First-principles data

1. EuRh2SiP in I4/mmm: PBE+U mean atomic volume 17.4 A^3/atom
2. Pt2NiCu3 in Cm: SevenNet-0 (machine-learned potential) mean atomic volume 13.0 A^3/atom